DFT results

PbCdI4 (space group C2/m) by r2SCAN+rVV10 -> theoretical band gap E_g 2.4 eV
K2HgTiO4 (space group Amm2) by HSE -> theoretical band gap E_g 2.5 eV
Na3SbTe4 (space group I-43m) by HSE -> theoretical band gap E_g 0.4 eV
ScNbN2 (space group R-3m) by r²SCAN -> theoretical band gap E_g 0.0 eV